Calculated properties

| Crystal | Space group | System | Theory | Remark | Result |
|---|---|---|---|---|---|
| Cs<sub>4</sub>KF<sub>5</sub> | I4 | - | HSE06 hybrid DFT | - | theoretical band gap 7.3 eV |
| LaAlSb<sub>2</sub>S<sub>6</sub> | R3m | - | rVV10 | - | hole mass (harmonic mean over directions) 0.988 m_e |
| Al<sub>2</sub>PSb | Pmn2<sub>1</sub> | on the lattice of Ga2PSb | B1WC | - | theoretical smallest direct gap 1.281 eV |
| chalcopyrite CuBSe<sub>2</sub> | - | - | HSE06 hybrid DFT | doubtful: it includes the strain energy of another functional's geometry | energy of formation -0.2 eV per atom |